Computed values

Σ3 (22-1)/(001)[1-10] asymmetric tilt grain boundary in fluorite NiSi2 by r²SCAN → shortest nickel-nickel distance 2.43 Å, minimum Ni–Si separation 2.23 Å, shortest silicon-silicon distance 2.36 Å